{"compound": "HfBaS3", "space_group": "C2/m, monoclinic", "method": "r²SCAN+rVV10", "splitting of the top two valence bands [eV]": 0.01}
{"compound": "ReNClF5", "space_group": "P21/m, monoclinic", "method": "r²SCAN+rVV10", "splitting of the top two valence bands [eV]": 0.00}